## kesterite Cu2ZnGeSe4(102), outermost layer Cu2ZnGeSe4, subsurface Cu2ZnGeSe4, from the bulk band edges
DFT-HSE06 results
electron affinity (EA): 4.61 eV